Simulation summary

crystal	symmetry	method	mean electron mass [electron masses]
Sr2Al3Ga5S14	P1	r2SCAN+rVV10	0.40